β-Si3N4(0001) with 6.0 NH2 and 6.0 NH per nm², reaction N-Al(NH2)(OiPr)* + NH3 → N-Al(NH2)2* + iPrOH (co-reactant's ligand exchange; following N-H* + AlMe2(OiPr) → N-AlMe(OiPr)* + CH4 and then N-AlMe(OiPr)* + NH3 → N-Al(NH2)(OiPr)* + CH4; the grafted Al is bonded to one N and two NH2 of the surface), 1.50 nm² cell by rev-vdW-DF2//r2SCAN+rVV10 (remark: r2SCAN+rVV10 missed its lab check on barriers) -> ΔE_TS (vs. separated reactants) 1.02 eV, activation barrier for the reverse reaction, starting from the adsorbed products 0.82 eV
zinc-blende SiGe (F-43m), P on Ge's site next to Sb on Si's site, an ordered alloy, charge +1, spin 1/2, about C3v symmetry, nucleus: Si with 4 Ge at 2.38 to 2.40 Å, 6.44 Å from the atom with the most spin, mean of 3 alike by hybrid DFT (HSE06) -> ∫(ρ↑ − ρ↓) dV over the atom's Voronoi cell 0.020 electrons, s-projected spin magnetization within the atom's PAW sphere 0.002 electrons, atomic p spin population ρ_p (PAW sphere) 0.002 electrons, atomic d spin population ρ_d (PAW sphere) 0.002 electrons
Mg3CdTe4 (P-43m, #215), Ge-for-Mg substitution, an ordered alloy by hybrid DFT (HSE06) -> 0–0 transition energy for electron capture starting from charge state +1 1.66 eV, relaxation energy E_rel (electron capture, initial charge +1) 0.35 eV, average phonon energy for electron capture in charge state +1 20 meV, Huang–Rhys factor (lower bound) for electron capture in the +1 charge state 18.0, classical activation energy for non-radiative electron capture by a centre of charge +1 1.20 eV, PL peak position for radiative electron capture by the +1 charge state 1.30 eV
yttrium aluminum garnet (Y3Al5O12), Li-for-Al substitution, on the 24d site with 4 O neighbours at a mean 1.77 Å, with the pure elements as reservoirs by rev-vdW-DF2 with HSE06 band edges (remark: not checked against measurements) -> E_form (E_F at midgap) 4.43 eV, ground-state defect charge for E_F − E_V = E_g/2 -2 e